Simulation summary

[DFT-HSE06] α-quartz silica (P3221), C–Na defect pair (C_Si–Na_i) (remark: C_Si–Na_i can rearrange into a lower defect): (1+/2+) level relative to the valence band maximum = 0.09 eV, (1+/2+) level's depth below the conduction band minimum = 7.69 eV, (0/1+) level relative to the valence band maximum = 5.77 eV, (0/1+) level's depth below the conduction band minimum = 2.02 eV
[DFT-HSE06] triclinic Ge3Si13 (P1), P at the Ge position (PGe), site 1a: 0 0 0 (remark: further charges may be stable): (0/1+) level relative to the valence band maximum = 1.08 eV, (0/1+) level's depth below the conduction band minimum = 0.03 eV